First-principles data

When cesium strontium iodide (CsSrI3) (P63/mmc) is calculated with r2SCAN+rVV10, the atomic volume is 42.7 A^3/atom.